First-principles data

Calculations on U4SbPN4 (Cmmm) with SOGGA yield an electronic density of states near the Fermi level (within about 0.4 eV) of 1.536 states/eV per atom, a near-E<sub>F</sub> spin polarization of 79.15 % and a max. atomic spin moment m<sub>s</sub> of 1.477 μ_B.
Calculations on zinc-site magnesium in ScPt<sub>6</sub>Zn (P4/mmm) (1 in 4) with HSE yield a substitution energy E<sub>sub</sub> of -0.89 eV.
With GGA-PBEsol, we obtain for copper-site manganese (site 1 of 4) in PdAu<sub>2</sub>Cu<sub>4</sub>Sn<sub>5</sub> (P3m1) (1 in 12) an electronic density of states near the Fermi level (within about 0.4 eV) of 0.432 states/eV per atom, a near-E<sub>F</sub> spin polarization of -3.47 % and a max. atomic spin moment m<sub>s</sub> of 2.798 μ_B.
With r²SCAN, we obtain for a neutral oxygen monovacancy (next to 1 Mn and 2 Ti) in TiMnO<sub>4</sub> (P2<sub>1</sub>/c) (36-atom cell, from the pure elements) a formation energy E<sub>f</sub> of 3.68 eV.
With DFT-LDA, we obtain for a neutral H interstitial in YInSe3 (P3m1) (35-atom cell, from the pure elements) (remark: doubtful: it includes the strain energy of another functional's geometry) a formation energy E<sub>f</sub> of 0.70 eV.
With GGA-PBEsol, we obtain for germanium-site molybdenum in chalcopyrite MgGeAs<sub>2</sub> (1 in 8) a calculated largest energy gap near the Fermi level of 0.578 eV and a calculated HOMO-LUMO energy gap ΔE<sub>HL</sub> of 0.000 eV.
With HSE, we obtain for Li<sub>12</sub>TaBi<sub>3</sub>O<sub>16</sub> (R3m) (remark: doubtful) a harmonic mean of the directional hole effective masses of 1.897 m0.
With r²SCAN, we obtain for nickel-site manganese in V<sub>3</sub>Ni (Pm-3n) (1 in 8) a lattice parameter along the a axis of 4.636 angstrom, a mean distance between the dopant and its 12 nearest neighbours of 2.575 angstrom and a relative variation of the volume per atom of 0.020 %.
With HSE, we obtain for MgZnGaAl2 (I4mm) an electronic density of states near the Fermi level (within about 0.4 eV) of 0.201 states/eV per atom.
With r²SCAN+SOC, we obtain for the (100) surface of La5P4Sb (C2/m) (6.2 Å film) an electronic density of states near the Fermi level (within about 0.2 eV) of 0.395 states/eV per atom.
Calculations on ZrTiPd (P4/mmm) with PET-OMAD-S (machine-learned potential) (remark: without LO-TO splitting) yield a top zone-centre optical mode of 273 cm⁻¹.
Calculations on Cu5Co3Ni6 (Cm) with GGA-PBEsol yield a V/N of 10.7 Å³ per atom.
With r²SCAN, we obtain for Co substituting for Si (site 2 of 7) in Ge7Si7C2 (P1) (1 in 14) a calculated HOMO-LUMO energy gap ΔE<sub>HL</sub> of 0.000 eV.
With r²SCAN, we obtain for Hf2V3Fe (R-3m) an electronic density of states near the Fermi level (within about 0.4 eV) of 1.008 states/eV per atom.
With HSE, we obtain for ordered Ga<sub>0.5</sub>Al<sub>0.5</sub>As<sub>0.25</sub>Sb<sub>0.75</sub> (Cm) a calculated largest energy gap near the Fermi level of 0.324 eV and a calculated HOMO-LUMO energy gap ΔE<sub>HL</sub> of 0.324 eV.
With GGA-PBEsol, we obtain for YGe<sub>2</sub>TaO<sub>8</sub> (I-4m2) a V/N of 11.8 Å³ per atom.
With GGA-PBEsol, we obtain for a sheet of ZrSnS<sub>2</sub>Se<sub>2</sub> (Pmn2<sub>1</sub>) (1 layer) (remark: doubtful: it includes the strain energy of another functional's geometry) a heat of formation of -0.85 eV atom⁻¹.
Calculations on Nb2Mo3 (C2/m) with r²SCAN yield a shortest interatomic distance of 2.689 angstrom.
Calculations on a neutral antimony monovacancy (site 1 of 2) in Ga<sub>7</sub>PAs<sub>4</sub>Sb<sub>2</sub> (C2) (28-atom cell, from the pure elements) with PBEsol+D3 (remark: doubtful: it includes the strain energy of another functional's geometry) yield a formation energy E<sub>f</sub> of 2.59 eV.
Calculations on Mo<sub>6</sub>RhPb (Pm-3) with GGA-PBEsol yield a calculated band gap of 0.00 eV.
Calculations on a neutral Y-on-In antisite (next to 6 Rh) in Y2Rh3PdIn2 (P3m1) (32-atom cell, from the pure elements) with PET-MAD-S 1.6 (machine-learned potential) yield a formation energy E<sub>f</sub> of -0.44 eV.
Calculations on sulfur-site selenium in ordered Cd<sub>0.8</sub>Hg<sub>0.2</sub>S<sub>0.2</sub>Te<sub>0.8</sub> (R3m) (1 in 4) with HISS yield a calculated largest energy gap near the Fermi level of 1.075 eV and a calculated HOMO-LUMO energy gap ΔE<sub>HL</sub> of 1.075 eV.
Calculations on CdHg2SSe2 (Cm) with HISS yield a calculated largest energy gap near the Fermi level of 1.002 eV and a calculated HOMO-LUMO energy gap ΔE<sub>HL</sub> of 1.002 eV.
Calculations on tantalum-site molybdenum (next to 6 Ir, 5 Si and 4 Ta) in ZrTa<sub>3</sub>Ir<sub>4</sub>Si<sub>4</sub> (Pm) (1 in 6) with HSE (remark: doubtful: it includes the strain energy of another functional's geometry) yield a substitution energy E<sub>sub</sub> of 1.00 eV.
With DFT-LDA, we obtain for VCr<sub>3</sub> (001) (Cmcm) (4.0 Å film) an electronic density of states near the Fermi level (within about 0.2 eV) of 1.399 states/eV per atom.
Calculations on a neutral aluminum monovacancy in ordered Ti<sub>2</sub>Ga<sub>0.5</sub>Al<sub>0.5</sub>N (P-6m2) (32-atom cell, from the pure elements) with MS1 (remark: doubtful: it includes the strain energy of another functional's geometry) yield a formation energy E<sub>f</sub> of 3.30 eV.
Calculations on In<sub>4</sub>GaNAs<sub>4</sub> (100) (I-4) (13.6 Å film) with r²SCAN yield a γ<sub>surf</sub> of 0.96 J/m^2.
Calculations on sulfur-site phosphorus in BaAu<sub>2</sub>SnS<sub>4</sub> (I222) (1 in 16) with GGA-PBEsol yield a substitution energy E<sub>sub</sub> of 1.31 eV.
With r²SCAN+rVV10, we obtain for the (010) surface of HgZn3STe3 (Amm2) (21.2 Å film) an electron affinity χ of 4.90 eV.
Calculations on a neutral C interstitial in Ta3Nb2TiC6 (P1) (24-atom cell) with r²SCAN-L yield an electronic density of states near the Fermi level (within about 0.4 eV) of 0.321 states/eV per atom.
Calculations on CaRhZn2 (Cmcm) with r²SCAN+SOC yield an electronic density of states near the Fermi level (within about 0.4 eV) of 0.418 states/eV per atom.
With r²SCAN+D3(BJ), we obtain for a neutral P-on-S antisite in CaPS3 (R-3) (40-atom cell) a mean outward displacement of first-shell atoms from the defect site of 0.038 angstrom and a largest atomic shift in the host crystal of 0.127 angstrom.